Simulation summary

* Co3Zn in P-6m2, neutral Zn vacancy, 36-atom cell: r2SCAN meta-GGA average nearest-neighbor outward relaxation at the defect site -0.043 Å, maximum atomic displacement in the host lattice 0.064 Å
* Al₂NbTa in P4/mmm, neutral niobium-on-tantalum antisite, 32-atom host supercell: r2SCAN meta-GGA average nearest-neighbor outward relaxation at the defect site 0.005 Å, maximum atomic displacement in the host lattice 0.008 Å
* Co₂CrZn₂ in I4/mmm, neutral cobalt-on-chromium antisite, 25-atom host supercell: r2SCAN meta-GGA average nearest-neighbor outward relaxation at the defect site -0.031 Å, maximum atomic displacement in the host lattice 0.072 Å
* Bi₅Sb₇ in Cm, neutral antimony-site vacancy (site 1 of 5), 36-atom host supercell: DFT (PBEsol) average nearest-neighbor outward relaxation at the defect site -0.259 Å, maximum atomic displacement in the host lattice 1.405 Å